Calculated properties

InGaAl3N5 (R3m) by MACE-MPA-0 (machine-learned potential) => elastic tensor component C44 74.85 GPa, Hill-averaged Poisson ratio 0.277, empirically estimated Vickers hardness 13.77 GPa, polycrystalline longitudinal sound velocity 7.911 km s⁻¹, polycrystalline transverse sound velocity 4.396 km s⁻¹, Debye temperature derived from elastic moduli 640.2 K
Ce2SbBi (R-3m) by PET-OMat-S (machine-learned potential) => elastic tensor component C44 34.31 GPa, Hill-averaged Poisson ratio 0.326, polycrystalline longitudinal sound velocity 3.447 km s⁻¹, polycrystalline transverse sound velocity 1.751 km s⁻¹, Debye temperature derived from elastic moduli 178.5 K